gaseous AlMe2(NHMe), name: dimethyl(methylamido)aluminium; ωB97M-V//ωB97X-D3(BJ) (remark: the ion is at best metastable); r_rms of the extra electron's orbital in the relaxed anion 3.0 Å
gas-phase reaction GeCl2(NMe3) → GeCl2 + NMe3; PBE0-D3(BJ) (remark: not checked against measurements); ΔH_diss(298 K) of the bond 111.4 kJ mol⁻¹; entropy of reaction at 298 K and 1 bar 165 J/(mol K)
dissociation of Si3H8* into SiH3SiH2SiH2* and H* on the Si-terminated TiSi(210) surface (lattice parameters b < c < a); r²SCAN+rVV10//rev-vdW-DF2 (remark: not checked against measurements; an adsorbate has partly split); ΔrE for separately adsorbed species -0.36 eV
rutile TiO2 with 1 Ba for Ti and 2 Ta for Ti in 8 formula units, lowest arrangement found, stress-free, space group Cm, the ideal rutile cell's axes a ≤ b, single domain at 0 K and fixed strain; LDA (remark: the same calculation in r2SCAN+rVV10 missed its lab check; the rutile cell is probably only metastable; the rutile cell is partly reconstructed; undoped rutile TiO2 comes out much too soft); orientationally averaged static dielectric constant 25.1; static dielectric tensor component εaa 23.4; static permittivity εb 23.4; static permittivity parallel to the c axis 28.5
2H-MoSe2 (space group P63/mmc) doped with 2.0×10²¹ cm⁻³ rhenium occupying 12.5% of the molybdenum sites, periodically doped bulk layered solid, neutral dopants, cell held at the pristine r2SCAN+rVV10 size and shape, no spin-orbit interaction; TASK on r²SCAN+rVV10 geometries (remark: not checked against measurements); Re character of the CBM 17 %; conduction band edge spin splitting (minority minus majority) 0.103 eV
bixbyite yttrium sesquioxide, vacancy-vacancy pair (V_O–V_O), charge +1, spin 1/2, about C2 symmetry, nucleus: Y with 5 O at 2.21 to 2.29 Å, 4.15 Å from the atom with the most spin, mean of 2 alike; DD-PBE0 on HSE06 geometries (remark: hardly checked against measurements for such a metal; the orbital term is left out, and may be large; the isotropic part lacks core polarization); ⁸⁹Y isotropic hyperfine coupling constant -18.4 MHz; Y-89 axial HFCC b (A∥ = a_iso + 2b) -3.01 MHz
Ba-doped monoclinic Hf0.5Zr0.5O2 (P21/c) with Ba on 3.12% of cation sites and charge-compensating vacancies on 1.56% of O sites, epitaxially strained to the (111) plane of the polar phase at 0% biaxial strain, in its own lowest-energy orientation, single Zr16Hf15BaO63 SQS; LDA (remark: not checked against measurements); average high-frequency dielectric constant ε∞ 5.11
gaseous SnH2(thf), name: dihydrido(tetrahydrofuran)tin; binary-encounter-Bethe (BEB) theory on Hartree-Fock orbitals with an ωB97M-V threshold (remark: not checked against measurements); total electron-impact ionization cross section Q_ion(50 eV) 15.7 Å²; total electron-impact ionization cross section Q_ion(70 eV) 16.3 Å²; total electron-impact ionization cross section Q_ion(100 eV) 15.6 Å²; total electron-impact ionization cross section Q_ion(200 eV) 12.1 Å²; total electron-impact ionization cross section Q_ion(500 eV) 7.00 Å²; total electron-impact ionization cross section Q_ion(1000 eV) 4.22 Å²